DFT results

Task: estimate the DD-PBE0 on HSE06 geometries result for a defect pair of substitutional Ca on the Al site and H at an interstitial site in 2H-AlN (charge -1, spin 1/2, about Cs symmetry, nucleus: Ca with 4 N at 2.19 to 2.24 Å and 1 H at 2.27 Å, part of the defect, 2.27 Å from the atom with the most spin) (remark: this charge is never the stable one).
Answer: quadrupole coupling eQVzz/h of ⁴³Ca -0.89 MHz and net spin on the atom (in its Voronoi cell) 0.000 electrons

Q: What does HSE06 hybrid DFT give for a defect pair of substitutional Ca on the Y site and substitutional Ge on the Y site in cubic Y2O3 [#206] (charge +1, spin 1/2, on the Y site with 6 O at a mean 2.28 Å and the Y site with 6 O at a mean 2.28 Å, about C1 symmetry, nucleus: Ca with 6 O at 2.32 to 2.60 Å, part of the defect, 2.38 Å from the atom with the most spin)?
A: The quadrupole coupling eQVzz/h of ⁴³Ca is -4.34 MHz, the field-gradient asymmetry η is 0.45, the net spin on the atom (in its Voronoi cell) is -0.004 electrons, the net s spin on the atom (in its PAW sphere) is -0.001 electrons and the net d spin on the atom (in its PAW sphere) is -0.002 electrons.